According to LAK, CsKO2Cl in Cm has a N(E) within ~0.2 eV of EF of 1.726 states/eV per atom.
According to WC, ZrTa3Zn2 in Fmm2 has a N(E) within ~0.2 eV of EF of 0.836 states/eV per atom.
At the r2SCAN+D3(BJ)-ATM level, Zr3MoC2N2 in P-6m2 shows a N(E) within ~0.2 eV of EF of 0.218 states/eV per atom.
At the LDA level, Ba3MgO in Pm-3m (+2% biaxial strain in the (001) plane) shows a calculated VBM–CBM gap of 0.00 eV.
According to optB88-vdW, MgPt2In in I4/mmm has a N(E) within ~0.2 eV of EF of 0.282 states/eV per atom and an average Fermi velocity of 9.073 10⁵ m/s.
At the r2SCAN+SOC level, Lu2AsBi in R-3m shows a calculated VBM–CBM gap of 0.00 eV.
According to r2SCAN, BaLa2Au in P4mm has a V/N of 36.3 Å^3/atom.
At the r2SCAN level, InGa3P2Sb2 in Amm2 shows a formation energy per atom of -0.27 eV atom⁻¹.